First-principles data

- ionizing collision of an electron with a free MoOCl(NH2) molecule producing MoCl(NH2) + O⁺ + 2e: PBE0-D3(BJ)//ωB97X-D3(BJ) (remark: not checked against measurements; a ground state's spin is unsure) thermochemical onset at 0 K 20.13 eV
- amorphous SiO2 with 4.1 OH per 100 Å² of surface, reaction O-H* + Ru(EtCp)2 → O-Ru(EtCp)* + EtCpH (Ru(EtCp)2 = bis(ethylcyclopentadienyl)ruthenium) at a full inhibitor layer of pivalic acid (bound by tBuCOOH + OH* → C5H9O2* + H2O; 2.8 per nm²), less one molecule per cell,, lateral cell area: 1.45 nm²: optB88-vdW//r2SCAN+rVV10 (remark: not checked against measurements; one patch of a glass that a learned potential made; the slab has a lower form) final-state energy with products adsorbed, relative to reactants at infinite separation 0.01 eV
- MgO (space group Fm-3m), pure shear stress on the (110) plane in the [001] direction: RPBE (remark: past the first instability in r2SCAN) Cauchy shear stress τ under 31.5% shear deformation 37.5 GPa, Cauchy shear stress τ under 35% shear deformation 36.8 GPa, Cauchy shear stress τ under 38.5% shear deformation 31.2 GPa
- Ni_i in amorphous Si3N4, charge 0 e, most stable site in each amorphous cell, cell-averaged: PBEsol on r2SCAN geometries (remark: not checked against measurements; a learned potential made the glass; the guest binds to a flaw of the glass in some cells; this method may prefer other sites) dissolution energy relative to bulk Ni 1.07 eV, solution energy referenced to the isolated Ni atom -4.39 eV
- monoclinic HfO2 (space group P21/c), Ba on Hf's site, charge -2, atom: O with 2 Hf at 1.94 to 2.04 Å and 1 Ba at 2.40 Å, 2.4 Å from the defect: HSE06 ΔSCF on r2SCAN geometries (remark: such values missed their lab check) O 1s core-level shift relative to the same site in the perfect crystal -1.12 eV, O 1s core-level binding energy shift relative to the average over O sites in the perfect crystal -1.38 eV
- gas-phase silyl group transfer between ScCl3 and SiHCl3 producing Sc(SiCl3)Cl2 and HCl: PW6B95-D3(BJ)//ωB97X-D3(BJ) (remark: not checked against measurements) ΔH of reaction at 298 K 140.5 kJ/mol
- wurtzite Al0.83Sc0.17N with Gd on 16.7% of the cation sites, stress-free, one quasi-random Al32Sc8Gd8N48 cell: r2SCAN+rVV10 mean in-plane Born effective charge of Al (plane normal to c) 2.64 e, average Born effective charge of Al, ∥ c 2.72 e, mean in-plane Born effective charge of Gd (plane normal to c) 3.18 e, average Born effective charge of Gd, ∥ c 3.34 e, mean in-plane Born effective charge of Sc (plane normal to c) 3.10 e, average Born effective charge of Sc, ∥ c 3.32 e
- bcc Mo(110)/Mo(110) interface with 28.5 × 10¹⁴ O atoms/cm² between the two sides, stack order bottom → top, close-packed rows ∥: r²SCAN (remark: an idealized interface; a lower structure may exist) net charge per unit area of the O from Bader analysis -31.5 e/nm²
- Rh(CH2CHCHCH2)Cp adsorbed on Rh(111): rev-vdW-DF2 (remark: this method missed its lab check on binding energies; some starts fell apart, so it may be short-lived) Gibbs adsorption energy within the harmonic approximation at 200 °C and 10 Pa -1.53 eV, Gibbs adsorption energy within the harmonic approximation at 300 °C and 10 Pa -1.25 eV, Gibbs adsorption energy within the harmonic approximation at 400 °C and 10 Pa -0.98 eV
- tetragonal TiPbO3 (space group P4mm), C_Ti center: HSE06 (remark: a charge may not be stable; the host's gap is unsure) trap level Et − Ev (0/+2) 0.10 eV, trap depth Ec − Et (0/+2) 3.05 eV
- an isolated pair of neutral Co and Sb atoms, lowest electronic state found, head-on collision, by centre-of-mass energy: scalar-relativistic ωB97M-V (remark: not checked against measurements) distance of closest approach r0 at E = 1 eV 1.910 Å, distance of closest approach r0 at E = 3 eV 1.798 Å, distance of closest approach r0 at E = 10 eV 1.602 Å, distance of closest approach r0 at E = 30 eV 1.372 Å, distance of closest approach r0 at E = 100 eV 1.102 Å, distance of closest approach r0 at E = 300 eV 0.861 Å
- free-standing (111) slab of polar orthorhombic (Pca21) Hf0.5Zr0.5O2 with 5 cation layers, polar axis c, Hf and Zr in alternate planes, with 1 × (O²⁻ added on the positive face and O²⁻ taken off on the negative face) per 45 Å² cell: r2SCAN+rVV10 (remark: not checked against measurements) bulk energy of the parent phase with respect to monoclinic P21/c bulk 38.7 meV per cation
- +2 charged peroxide defect (self-trapped holes) in melt-quenched amorphous InGaZnO4 (3 K/ps), within a few Å of an O site at the valence band maximum, originally coordinated to four Zn atoms at 1.89, 1.94, 1.99 and 2.10 Å: HISS (remark: a learned potential made the glass; not checked against measurements, and a related check on crystals missed; a single hole may be bound too weakly; one site in one model; a lower form of another sort isn't counted) effective electron correlation energy (U) -1.72 eV
- gas-phase reaction TiBr4 + H2O → TiBr3(OH) + HBr: PBE0-D3(BJ) absolute wavenumber of the transition state's imaginary normal mode 721 cm⁻¹, d(O-H) of the breaking bond in the transition state 1.318 Å, d(Ti-Br) of the breaking bond in the transition state 2.975 Å, RTS(Br-H) for bond formation 1.590 Å, RTS(Ti-O) for bond formation 1.885 Å
- a-InGaZnO (In:Ga:Zn = 1:2:1), O atom (bonded to 1 In, 1 Ga and 2 Zn; 3.75 Å from the defect) at interstitial H (charge +1; as a hydroxyl; nearest metals Zn at 2.4 Å, Zn at 2.5 Å, Zn at 2.7 Å, Ga at 3.1 Å and Ga at 3.1 Å): r²SCAN (remark: not checked against measurements; a learned potential made the glass; without the cell's charged background, about 0.2 eV higher per unit of positive charge; with the core hole its sign may differ) initial-state ΔBE(O 1s) vs. the O mean in the defect-free film 0.24 eV, defect-induced initial-state shift in the O 1s binding energy of the same atom 0.15 eV
- NiSi2 (space group Fm-3m), free-standing 0.38 nm thick (110) film, number of atomic layers N = 2: r²SCAN (remark: not checked against measurements) formation energy per atom relative to the parent bulk crystal at 0 K 0.581 eV atom⁻¹, (E − E_bulk)/A at 0 K (A the nominal surface area) 1.36 J m-2
- ZB Al0.83Sc0.17N containing 8.33% gadolinium (cation basis), relaxed lattice parameters and positions (zero stress), one Al36Sc8Gd4N48 SQS, no configurational averaging: r2SCAN+rVV10 volume per cation 23.16 Å^3
- MoCl2 adsorbed on Si-terminated tetragonal MoSi2(112): RPBE//rev-vdW-DF2 (remark: the same calculation in rev-vdW-DF2 missed its lab check) formation energy relative to Mo(s), HCl(g) and H2(g) -2.27 eV
- clean anatase TiO2(101) surface, ordered monolayer of the thiol C2H6S (R-SH → RS* + H*, R = ethyl, H* on a surface anion), 2-molecule cell, 5.17 molecules/nm²: rev-vdW-DF2 (remark: this kind of calculation missed its lab check; protons moved, so the layer isn't quite the equation's product) height of the monolayer's topmost atom above that of the uncoated surface, excluding hydrogen atoms 4.1 Å
- P42/nmc Hf0.5Zr0.5O2 containing 3.12 cation% La, 3.12 cation% Sc and compensating vacancies on 1.56% of O sites, relaxed lattice parameters and positions (zero stress), one Hf15Zr15LaScO63 SQS, no configurational averaging: r2SCAN+rVV10 (remark: the tetragonal cell is distorted, and is tetragonal only on average) effective coordination number around La 7.5, mean bond length around La 2.450 Å, effective coordination number around Hf 6.6, mean bond length around Hf 2.132 Å, effective coordination number around Zr 6.7, mean bond length around Zr 2.151 Å
- gaseous Al(allyl)Me2, name: (allyl)dimethylaluminium: ωB97M-V//ωB97X-D3(BJ) (remark: not checked against measurements; the ion is at best metastable) EA_adiab -0.07 eV, anion vertical electron detachment energy (VEDE) 0.90 eV
- oxygen interstitial close to the amorphous HfO2/amorphous InGaZn4O7 interface, 3.1 Å into the amorphous InGaZn4O7 from interface 1, bonded to 1 Ga + 1 In + 2 Zn at charge 0, bonded to 1 Ga + 1 In + 2 Zn at charge -2: HSE06 (remark: one site in one model) total spin magnetization in charge state 0 0.00 μ_B, nearest-neighbor distance of the O atom, to Ga, charge state 0 1.909 Å, net atomic charge on the O atom from IAO population analysis, charge state 0 -1.04 e
- H_i defect in amorphous In-Ga-Zn oxide, cation ratio In:Ga:Zn = 1:3:6, charge state q = +1, hydroxyl with r(O–Zn) = 1.99, 2.01, 2.04 Å and r(H···O) = 2.5 Å to the next O: r²SCAN (remark: a learned potential made the glass; this method's wavenumbers just missed their lab check) O-H stretching vibration wavenumber without anharmonic correction 3661 cm⁻¹, bond length d(O-H) 0.971 Å, Bader charge on H 0.61 e
- 2H-WS2 (space group P63/mmc), Ni on W's site, with the pure elements as reservoirs: HSE06 (remark: a hybrid suits this metal reservoir poorly; not checked against measurements) formation energy (charge 0, Fermi level at VBM) 4.67 eV
- bilayer HfSe2 in antiparallel alignment as it slides from the AbC AcB to the AbC BaC configuration, under +4% biaxial strain, stacking listed bottom to top, anions in uppercase: optB86b-vdW (remark: the same calculation in r2SCAN+rVV10 missed its lab check; sensitive to the choice of valence shells) Frenkel–Kontorova width of a shear-type domain wall 4.29 nm
- isolated neutral Cl–Cu atom pair, pair energy minus the sum of the isolated-atom energies, lowest state found: scalar-relativistic PBE0 (remark: not checked against measurements) E_int at R = 0.5 Å 946.6 eV, E_int at R = 0.6 Å 521.0 eV, E_int at R = 0.7 Å 284.3 eV, E_int at R = 0.8 Å 162.2 eV, E_int at R = 0.9 Å 96.95 eV, E_int at R = 1 Å 59.85 eV
- 3C-SiC (space group F-43m), O on C's site next to interstitial H, in its lowest form at each charge: HSE06 (remark: not checked against measurements) lowest diagonal component of the elastic dipole tensor in its principal axes, for charge state +1 and a Fermi level at the valence band edge (positive if it swells the crystal) 1.2 eV, intermediate principal component of the defect elastic dipole in charge state +1, Fermi energy at the valence-band maximum, positive for a defect that expands the host 1.6 eV, largest eigenvalue of the defect force-dipole tensor at charge +1, with the Fermi level at the valence band edge (positive when the defect expands the lattice) 12.7 eV
- free-standing (110) slab of polar orthorhombic (Pca21) ZrO2 with 16 cation layers, polar along c, both faces bare: PBEsol on r2SCAN+rVV10 geometries (remark: not checked against measurements) γ_surf (mean of both faces) 1.53 J m-2, E_rel (reference: bulk monoclinic P21/c) 273.7 meV per cation, bulk energy of the parent phase with respect to monoclinic P21/c bulk 52.3 meV per cation, absolute electrostatic potential energy difference between the vacuum regions on either side of the slab 0.02 eV
- magnesium- and niobium-codoped wurtzite GaN, with 8.33% and 4.17% of cation sites occupied, respectively, zero external stress, single Ga42Mg4Nb2N48 SQS cell, lowest-lying free (unconstrained) switching path found, 48-f.u. cell: r2SCAN+rVV10 (remark: not checked against measurements) transition-state energy for polarization switching, relative to the initial polar state 111.1 meV per formula unit
- clean Si(100)-p(2×2) with buckled dimers, band of the Si-Cl stretch of Cl bonded to Si (mixed with the motion of the slab's own bonds; one mode per cell) at the reacting site after the step MoO2Cl2 → MoO2Cl* + Cl*, lateral cell size 1.2 nm²: PBEsol (remark: not checked against measurements; the product may have lower forms) out-of-plane IR intensity per cell 12 km/mol
- wurtzite CoO(0001) with 5.7 bridging OH per nm² (a model of native cobalt oxide), reaction [C5H7O2]* + MoCl5 → Cl* + [C5H7O2]MoCl4* at a full inhibitor layer of acetylacetone (enol) (bound by Hacac + OH* → C5H7O2* + H2O; 2.8 per nm²), surface cell area 1.40 nm², p = 10 Pa: transition-state theory on rev-vdW-DF2//r2SCAN+rVV10 (remark: not checked against measurements; from a constrained structure, not a true saddle; its electronic state is in doubt; the product can fall back, so it assumes a further step that takes 1 s; this method nearly closes the oxide's gap; with estimated vibrations) log10 of the net turnover frequency in s⁻¹ at 250 °C, neglecting competing reactions -12.7, log10 of the net turnover frequency in s⁻¹ at 400 °C, neglecting competing reactions -9.8, log10 of the net turnover frequency in s⁻¹ at 550 °C, neglecting competing reactions -7.9
- Ni2Si (102) (space group Pnma), outer planes as cut: Si/Ni/Ni/Ni2 at depths of 0.0/0.2/0.7/1.1 Å, axes: 5.0 × 3.7 × 7.0 Å: RPBE//rev-vdW-DF2 (remark: not checked against measurements) WF 4.68 eV [experimental value: Ni2Si (Pnma): work function = 4.9 eV]